DFT results

| compound | symmetry | theory | real part of the dielectric function at 633 nm | dielectric loss factor ε″ at 633 nm wavelength |
|---|---|---|---|---|
| Sc3Ti2TaN6 | C2/m | r²SCAN | -5.6 | 3.5 |
| Ti4V2Si3C3 | C2/c | r²SCAN | 4.8 | 16 |
| TiFe4Rh | F-43m | r²SCAN | -8.2 | 30 |
| La6AgIn | I4/mmm | r²SCAN | -12 | 23 |
| MgZr2Pt | P4mm | r²SCAN | -4.5 | 24 |
| CaAu4Zn6 | P-6m2 | r²SCAN | -22 | 15 |
| Cu4Au3Al | Immm | r²SCAN | -13 | 6.6 |
| BaLaZn2Si2 | P-3m1 | r²SCAN | 2.4 | 17 |
| Ba2RhSb | Amm2 | r2SCAN+rVV10 | 1.5 | 15 |
| ordered Sr0.5Ca0.5ZnIn | P-3m1 | r²SCAN | -9.0 | 22 |
| Nb4InC2Se | P-6m2 | r²SCAN | -0.11 | 17 |
| Er4Co3Ga16 | P4/mmm | r²SCAN | 5.6 | 31 |
| Sc3MoC3 | Cmcm | r²SCAN | 4.1 | 14 |
| V2RuSi | Ama2 | r²SCAN | 1.9 | 33 |
| CaIr6Si4 | P-6m2 | r²SCAN | 6.3 | 24 |
| PdPt4InGe | P4/mmm | r²SCAN | -3.7 | 22 |
| Ta3Rh3Pd2 | Pmmm | r²SCAN | 0.34 | 34 |
| Sc3RuIn3Sn2 | P-62m | r²SCAN | 16 | 17 |
| Hf6SnSb2 | P-62m | r²SCAN | -5.2 | 28 |
| SmCoGa5 | P4/mmm | r²SCAN | 7.9 | 25 |
| LaCuAl | P-62m | r²SCAN | -2.7 | 23 |
| Ni2PdTe2 | C2/c | r²SCAN | -6.4 | 15 |
| Sr4As2N | I4/mmm | r2SCAN+rVV10 | 4.9 | 0.63 |
| YHf2Rh2 | I4/mmm | r²SCAN | 1.2 | 19 |